DFT results

Q: What does HSE06 give for LaAlSe2 in Pmn21?
A: The atomic volume is 24.2 Å³ per atom.

Task: estimate the optB86b-vdW result for RhPtCu4 in P4/mmm.
Answer: formation energy per atom -0.01 eV/atom

Task: estimate the PBEsol result for ordered TaTiGe0.5Si0.5 in P4mm.
Answer: atomic volume 15.5 Å³ per atom

Q: What does PBEsol give for Ba4TeSeH4 in Cmmm?
A: The electron effective mass m* is 0.44 mₑ.